Calculations on I₂P₂SnTi (Pm, no. 6) with PBE+D3(BJ) yield an average volume per atom of 25.6 A^3/atom.
With DFT (LDA), we obtain for S₃SeZn₄ (P3m1, no. 156) (uniaxially strained by -1% along [0001]) an average volume per atom of 19.2 A^3/atom.